PBEsol predicts that BaAg2Sn3 (space group #191) has a density of states within about 0.2 eV of the Fermi level of 0.432 states/eV per atom, a shear modulus (Hill average) of 15.27 GPa, a Young's modulus (Hill average) of 41.97 GPa, an elastic constant C11 of 69.33 GPa, an elastic constant C12 of 42.79 GPa and an elastic constant C13 of 44.13 GPa.
r2SCAN gives LiZrCu4 (space group #216) (shear strain of +1.5% between the [110] and [001] directions) a density of states within about 0.2 eV of the Fermi level of 0.553 states/eV per atom, an energy relative to the unstrained cell of 0.658 meV/atom and a shear stress of 0.991 GPa.
HSE12 gives ScWV4 (space group #216) (remark: doubtful: the average over energy may be far from the value at the Fermi level itself, and can even change the other way) a density of states within about 0.2 eV of the Fermi level of 1.310 states/eV per atom.
optB86b-vdW gives HfZrN (space group #65) a density of states within about 0.2 eV of the Fermi level of 0.465 states/eV per atom.
WC gives ScMo5 (space group #12) (-1.5% (001) biaxial strain) a density of states within about 0.2 eV of the Fermi level of 0.698 states/eV per atom, an energy relative to the unstrained cell of 9.761 meV/atom and a mean in-plane stress, positive in tension of -6.496 GPa.
optB88-vdW gives Ir3Ga2Al (space group #123) a density of states within about 0.2 eV of the Fermi level of 0.368 states/eV per atom.
r2SCAN gives Ag3Sn4 (space group R-3m) a density of states within about 0.2 eV of the Fermi level of 0.435 states/eV per atom.
LDA (VWN) predicts that SrLaAg2Sb2 (space group #164) has a density of states within about 0.2 eV of the Fermi level of 0.396 states/eV per atom.
vdW-DF-cx gives IrCuMg4 (space group #123) (using the IrCuIn4 cell parameters) a density of states within about 0.2 eV of the Fermi level of 0.342 states/eV per atom.
HSEsol predicts that RuGa2Al6 (space group #189) has a density of states within about 0.2 eV of the Fermi level of 0.211 states/eV per atom.
TM predicts that Ge3C (space group #166) (+2.4% (0001) biaxial strain) has a density of states within about 0.2 eV of the Fermi level of 0.068 states/eV per atom.
SCAN+rVV10 gives PtSnTe3S (space group #156) a density of states within about 0.2 eV of the Fermi level of 0.428 states/eV per atom.
HSE12s gives Sn3CGe2 (space group #119) a density of states within about 0.2 eV of the Fermi level of 0.053 states/eV per atom, a shear modulus (Hill average) of 44.60 GPa, a Young's modulus (Hill average) of 111.4 GPa, an elastic constant C11 of 135.3 GPa, an elastic constant C12 of 36.14 GPa and an elastic constant C13 of 50.49 GPa.
HSE06 predicts that Zr2CuPdAl2 (space group #12) has a density of states within about 0.2 eV of the Fermi level of 0.406 states/eV per atom, a spin polarisation near the Fermi level of 3.81 % and a largest spin moment on one atom of 0.753 μB.
TM gives NbTiN (space group #157) a density of states within about 0.2 eV of the Fermi level of 0.453 states/eV per atom.
HSE06 gives Zr2MoN (space group #71) a density of states within about 0.2 eV of the Fermi level of 0.543 states/eV per atom and a mean Fermi velocity of 3.504 10⁵ m/s.